## BaGeAs, thin film exposing the (11-20) face, thickness ≈ 9 Å, Al substituted for the outermost As
LDA+SOC results
mean density of states in a window of roughly ±0.2 eV centred on E_F: 0.495 states/eV per atom

## HfMoGe (Pnma), (001) surface, 12.4 Å film
r²SCAN+D3(BJ) results
mean density of states in a window of roughly ±0.2 eV centred on E_F: 0.506 states/eV per atom

## Ca2RuZn6 (P-3m1), (0001) surface, 5.8 Å film
HISS results
mean density of states in a window of roughly ±0.2 eV centred on E_F: 0.481 states/eV per atom

## monoclinic ZrReSe4 (C2/m), isolated sheet, 1L
MS-PBEl results
remark: doubtful: the cells may differ in a second way, such as a distortion that only some of them made, so their differences needn't come from the stated change
mean density of states in a window of roughly ±0.2 eV centred on E_F: 0.471 states/eV per atom

## tetragonal IrRh2Pt(1 1 0) surface (P4/mmm), d_slab = 3.8 Å
HSE06 results
mean density of states in a window of roughly ±0.2 eV centred on E_F: 1.033 states/eV per atom

## Hf2Ta2S3Se5 (Pm), sheet, 2 layers
rev-vdW-DF2 results
mean density of states in a window of roughly ±0.2 eV centred on E_F: 0.411 states/eV per atom

## tetragonal Co2PtNi (I4/mmm)
MS1 results
mean density of states in a window of roughly ±0.2 eV centred on E_F: 0.806 states/eV per atom
Fermi velocity averaged over the Fermi surface: 3.649 10⁵ m/s
spin polarization ratio near the Fermi energy: -57.24 %
highest spin magnetic moment among all atomic sites: 1.994 μ_B

## tetragonal KCuFCl2(1 0 0) surface (I4/mcm), d_slab = 3.5 Å
HSE06 results
remark: doubtful
mean density of states in a window of roughly ±0.2 eV centred on E_F: 0.219 states/eV per atom

## tetragonal Hf3Si2(1 0 0) surface (P4/mbm), d_slab = 7.0 Å
PBEsol results
mean density of states in a window of roughly ±0.2 eV centred on E_F: 1.040 states/eV per atom

## monoclinic La6Ru2Zn(0 1 0) surface (C2/m), d_slab = 10.5 Å
HSE06 results
mean density of states in a window of roughly ±0.2 eV centred on E_F: 0.765 states/eV per atom

## tetragonal Rh2PdSn(1 0 0) surface (I4/mmm), d_slab = 4.1 Å
r²SCAN+rVV10 results
mean density of states in a window of roughly ±0.2 eV centred on E_F: 1.608 states/eV per atom

## cubic BaCuSi(0 0 1) surface (P213), d_slab = 6.5 Å
r2SCAN results
mean density of states in a window of roughly ±0.2 eV centred on E_F: 0.521 states/eV per atom

## hexagonal RuRh3 (P63/mmc)
rev-vdW-DF2 results
mean density of states in a window of roughly ±0.2 eV centred on E_F: 1.408 states/eV per atom

## tetragonal SrCu2As2 (P4/nmm)
PBEsol results
mean density of states in a window of roughly ±0.2 eV centred on E_F: 0.338 states/eV per atom

## trigonal YScAu2Ga2(11-20) surface (P-3m1), d_slab = 6.6 Å
optB88-vdW results
mean density of states in a window of roughly ±0.2 eV centred on E_F: 0.825 states/eV per atom

## cubic PtSbTe(0 0 1) surface (P213), d_slab = 6.5 Å
r²SCAN+SOC results
remark: doubtful: the cells may differ in a second way, such as a distortion that only some of them made, so their differences needn't come from the stated change
mean density of states in a window of roughly ±0.2 eV centred on E_F: 0.818 states/eV per atom